Computed values

Calculations on the (11-20) surface plane of intermetallic BaLa2Pt [R-3m] (10.6 Å slab) with PBEsol yield a density of electronic states g(E) within roughly 0.2 eV on either side of the Fermi level of 1.507 states/eV per atom.
Calculations on the (100) surface plane of intermetallic MgTaRh2 [I4/mmm] (8.4 Å slab) with rev-vdW-DF2 yield a density of electronic states g(E) within roughly 0.2 eV on either side of the Fermi level of 0.819 states/eV per atom.
With HSE06, we obtain for the (110) surface plane of intermetallic Sc5PdNi4 [P4/mmm] (4.5 Å slab) a density of electronic states g(E) within roughly 0.2 eV on either side of the Fermi level of 0.514 states/eV per atom.
With r²SCAN, we obtain for the (001) surface of VIr2Al8 [Immm] (16.6 Å film) a density of electronic states g(E) within roughly 0.2 eV on either side of the Fermi level of 0.347 states/eV per atom.
With HSE06, we obtain for the (11-20) surface of CrTiHfN3 [P3m1] (6.1 Å film) (remark: not the ground state; doubtful: the cells may be in different spin or electronic states, so their differences needn't come from the stated change) a density of electronic states g(E) within roughly 0.2 eV on either side of the Fermi level of 0.188 states/eV per atom and a spin polarization P close to the Fermi level of -8.99 %.
With r²SCAN, we obtain for the (100) surface plane of Ru2CuO6 (ruthenium copper oxide) [P42/mnm] (4.5 Å slab) a density of electronic states g(E) within roughly 0.2 eV on either side of the Fermi level of 0.673 states/eV per atom.
Calculations on the (10-10) surface plane of intermetallic Mg3Y3Cu2Ga [P-62m] (6.4 Å slab) with HISS yield a density of electronic states g(E) within roughly 0.2 eV on either side of the Fermi level of 0.756 states/eV per atom.
Calculations on the (001) surface of PdAuBi4 [P21/c] (10.2 Å film) with r²SCAN yield a density of electronic states g(E) within roughly 0.2 eV on either side of the Fermi level of 0.416 states/eV per atom.
With HSE03, we obtain for the (110) surface plane of AsLa2Te [P4/mmm] (15.6 Å slab) (remark: doubtful) a density of electronic states g(E) within roughly 0.2 eV on either side of the Fermi level of 0.365 states/eV per atom.
Calculations on intermetallic Fe2Pt2Ni3 [C2/m] with r²SCAN yield a density of electronic states g(E) within roughly 0.2 eV on either side of the Fermi level of 0.823 states/eV per atom, a spin polarization P close to the Fermi level of -66.30 % and a maximum site-projected spin moment of 3.101 μB.
Calculations on the (110) surface of LaAu2 [Imma] (3.9 Å film) with HSE06 yield a density of electronic states g(E) within roughly 0.2 eV on either side of the Fermi level of 0.686 states/eV per atom.
With HSE06, we obtain for Sc3Rh2In3 [P-62m] (remark: doubtful: the k-mesh, or the interpolation on it, may be too coarse) a density of electronic states g(E) within roughly 0.2 eV on either side of the Fermi level of 0.680 states/eV per atom.
With HSE06, we obtain for the (110) surface plane of intermetallic Hf3Au5 [P4/mmm] (9.9 Å slab) a density of electronic states g(E) within roughly 0.2 eV on either side of the Fermi level of 0.297 states/eV per atom.
With r²SCAN, we obtain for the (010) surface plane of intermetallic ZrTi4Ir [C2/m] (9.0 Å slab) a density of electronic states g(E) within roughly 0.2 eV on either side of the Fermi level of 1.160 states/eV per atom.
With r²SCAN, we obtain for the (110) surface of Ce2Si7 [Cmmm] (5.7 Å film) (remark: doubtful: the average over energy may be far from the value at the Fermi level itself, and can even change the other way) a density of electronic states g(E) within roughly 0.2 eV on either side of the Fermi level of 1.038 states/eV per atom.
Calculations on a (110) film of intermetallic AgCu3 (thickness ≈ 8 Å, indexed as {100} in the underlying cubic cell) with SOGGA (remark: doubtful) yield a density of electronic states g(E) within roughly 0.2 eV on either side of the Fermi level of 0.360 states/eV per atom.
Calculations on the (100) surface of Ta2Nb [I4/mmm] (6.6 Å film) with r2SCAN+SOC yield a density of electronic states g(E) within roughly 0.2 eV on either side of the Fermi level of 1.215 states/eV per atom.
Calculations on a sheet of monoclinic 1T'-tungsten(IV) telluride (2 ML) with optB88-vdW yield a density of electronic states g(E) within roughly 0.2 eV on either side of the Fermi level of 0.175 states/eV per atom.
Calculations on a (10-11) film of LaZn2As2 (about 10 Å thick (on the ordered crystal's own axes), with Li for the outermost Zn) with r²SCAN yield a density of electronic states g(E) within roughly 0.2 eV on either side of the Fermi level of 0.196 states/eV per atom.
With AM05, we obtain for the (11-20) surface of FeCoPt [P-6m2] (10.2 Å film) a density of electronic states g(E) within roughly 0.2 eV on either side of the Fermi level of 0.790 states/eV per atom, a spin polarization P close to the Fermi level of -62.55 % and a maximum site-projected spin moment of 3.018 μB.
With PBEsol, we obtain for the (100) surface plane of intermetallic Ce2Pd2Pb [P4/mbm] (3.9 Å slab) a density of electronic states g(E) within roughly 0.2 eV on either side of the Fermi level of 5.080 states/eV per atom.
Calculations on the (11-20) surface plane of intermetallic WMo3Ru4 [P-6m2] (5.5 Å slab) with PBEsol yield a density of electronic states g(E) within roughly 0.2 eV on either side of the Fermi level of 1.137 states/eV per atom.
With PBEsol, we obtain for the (100) surface of In6GaSn2 [C2/m] (6.2 Å film) (remark: doubtful) a density of electronic states g(E) within roughly 0.2 eV on either side of the Fermi level of 0.417 states/eV per atom.
Calculations on the (10-10) surface plane of kotulskite (palladium monotelluride) [P63/mmc] (7.2 Å slab) with r²SCAN (remark: doubtful) yield a density of electronic states g(E) within roughly 0.2 eV on either side of the Fermi level of 0.489 states/eV per atom.